Calculated properties

the reaction Si2Cl6* → 2 SiCl3* on Si-terminated PtSi(011) (axes b < a < c) precovered with 15.8 Si per nm², 1.58 nm² cell; harmonic transition-state theory on r2SCAN+rVV10//rev-vdW-DF2 (remark: the same calculation in rev-vdW-DF2 missed its lab check on clean surfaces' barriers; the search may have missed a lower arrangement of the layer; DFT didn't follow the whole path; may be too fast, as any rise to the separated fragments isn't counted); log10 of the forward rate coefficient in s⁻¹ at 200 °C 3.4; log10 of the forward rate coefficient in s⁻¹ at 300 °C 5.0; log10 of the forward rate coefficient in s⁻¹ at 400 °C 6.1; log10 of the reaction probability per gas-surface collision at 300 °C -7.1
RuCp2 adsorbed on bare NiSi(010), in the setting Pnma, whose b is the shortest axis, coverage 0.89 per nm², intact; vdW-DF2 (remark: partly dissociated, with a bond stretched by over 18%; the thin slab distorts; the surface is metastable, as it has a lower form); minimum Ru-Si distance between adsorbate Ru and surface Si 2.39 angstrom
rutile GeO<sub>2</sub> (P4<sub>2</sub>/mnm, no. 136), nitrogen-nitrogen pair (N<sub>O</sub>–N<sub>O</sub>), charge 0, spin 1, about C2h symmetry, nucleus: O with 3 Ge at 1.86 to 1.91 Å, 2.89 Å from the atom with the most spin, mean of 4 alike; hybrid DFT (HSE06); smallest-magnitude principal value of the ¹⁷O hyperfine tensor 1.11 MHz; ¹⁷O HFC principal value A<sub>ii</sub> (second largest in magnitude) 1.37 MHz; ¹⁷O principal hyperfine coupling constant (largest in magnitude) 1.69 MHz; core-polarization contribution to the ¹⁷O isotropic hyperfine coupling constant -0.21 MHz
amorphous In-Ga-Zn oxide (In:Ga:Zn = 1:3:2), O atom (bonded to 2 Ga and 1 Zn; 1.94 Å from the defect) at interstitial H (charge -1; as a hydroxyl; nearest metals Ga at 2.3 Å, Zn at 2.4 Å, Zn at 2.7 Å, In at 2.8 Å and Ga at 2.8 Å); DFT (r2SCAN) (remark: such values missed their lab check; a learned potential made the glass; metals trap two of the electrons, and in HSE06 such forms are almost never as stable as charge +1; includes a lasting rearrangement of the glass); ¹⁷O quadrupolar coupling constant C_Q 4.19 MHz; EFG asymmetry parameter η 0.28
amorphous In-Ga-Zn-O (In:Ga:Zn = 3:2:1), O atom (bonded to 1 In, 2 Ga and 1 Zn; 3.28 Å from the defect) at an O vacancy (charge 0; the missing O was bonded to 2 In, 1 Ga and 1 Zn; nearest metals Ga at 1.5 Å, In at 2.1 Å, In at 2.6 Å, Zn at 2.9 Å and Zn at 3.0 Å); LAK on r2SCAN geometries (remark: such values missed their lab check; a learned potential made the glass); ¹⁷O quadrupolar coupling constant C_Q 1.46 MHz
monoclinic ZrO<sub>2</sub> (P2<sub>1</sub>/c, no. 14), nitrogen-tantalum pair (N<sub>O</sub>–Ta<sub>Zr</sub>), charge +1, spin 1/2, on the O site with 3 Zr at a mean 2.09 Å, about C1 symmetry, nucleus: Zr with 6 O at 2.06 to 2.25 Å and 1 N at 2.18 Å, 2.18 Å from the atom with the most spin; hybrid DFT (HSE06) (remark: hardly checked against measurements for such a metal; this charge is never the stable one; the isotropic part lacks core polarization); ⁹¹Zr anisotropic hyperfine coupling constant b (A∥ = a + 2b) -1.37 MHz
AlN(000-1):H, neutral P atom on N's site, H on three top atoms in four, 1.00 nm² cell; r2SCAN+rVV10 (remark: includes a rearrangement of the surface); mean length of the P atom's bonds to the host (in the top atomic layer (a covered site)) 2.29 Å; ⟨d(P–host)⟩, top layer, threefold site 2.29 angstrom; avg. P-host bond length (P in atomic layer 3) 2.22 angstrom; mean P-host bond length, fifth atomic layer 2.22 angstrom
Mo(110), with half a layer of O in threefold hollows (2×1), N atom (bonded to 2 C and Si) of intact adsorbed SiH3(NMe2), coverage 0.89 per nm²; r2SCAN ΔSCF on r2SCAN+rVV10 geometries (remark: not checked against measurements; at best metastable, as a reacted form is lower); core-level N 1s binding-energy shift (relative to N bonded to 2 C and Si in gaseous SiH3(NMe2), after adding the adsorbate-free surface's work function) -0.60 eV; initial-state part of the N 1s shift (relative to N bonded to 2 C and Si in gaseous SiH3(NMe2), after adding the adsorbate-free surface's work function) 1.41 eV; final-state (screening) part of the N 1s shift (relative to N bonded to 2 C and Si in gaseous SiH3(NMe2), after adding the adsorbate-free surface's work function) -2.01 eV
Al(N(CH<sub>3</sub>)<sub>2</sub>)2Cp adsorbed on Al-terminated NiAl(100); rev-vdW-DF2 (remark: an adsorbate's ring lies on the surface, and has nearly left its metal); shortest bond from adsorbate Al to surface Al 2.74 angstrom; nearest surface Ni distance from adsorbate Al 2.75 angstrom; nearest surface Al distance from adsorbate N 2.02 angstrom; nearest surface Al distance from adsorbate C 2.03 angstrom; aluminum–nitrogen bond length in the adsorbate 1.98 angstrom; longest carbon-nitrogen bond length in the adsorbate 1.49 angstrom
α-cristobalite SiO<sub>2</sub>(101) with a single-silanol surface concentration of 4.9 × 10¹⁴ cm⁻², reaction O-Y(MeCp)2* + H2O → O-Y(MeCp)(OH)* + MeCpH (co-reactant's ligand exchange; following O-H* + Y(MeCp)3 → O-Y(MeCp)2* + MeCpH; the grafted Y is bonded to one O and one OH of the surface), 1.63 nm² cell; r2SCAN+rVV10; Y-C distance at the transition state (a bond that the reaction breaks, longest of 5) 2.96 Å; saddle-point imaginary-mode frequency (lower bound) 692 cm^-1
cubic diamond (C), substitutional cadmium dopant (Cd<sub>C</sub>), net spin 2 μB at charge 0 and 1 μB at charge -1; hybrid DFT (HSE06); offset ΔQ of the potential energy curve minima for charge states 0 and -1 0.63 amu^½ Å; peak atomic displacement for the 0/-1 charge-state pair 0.04 angstrom
gaseous GaH(NMe2)2, name: bis(dimethylamido)hydridogallium; binary-encounter-Bethe (BEB) theory on G0W0 levels//ωB97X-D3(BJ) (remark: not checked against measurements); total electron-impact ionization cross section at 50 eV 19.7 Å²; total electron-impact ionization cross section at 70 eV 20.8 Å²; total electron-impact ionization cross section at 100 eV 20.3 Å²; total electron-impact ionization cross section at 200 eV 16.3 Å²; total electron-impact ionization cross section at 500 eV 9.82 Å²; total electron-impact ionization cross section at 1000 eV 6.05 Å²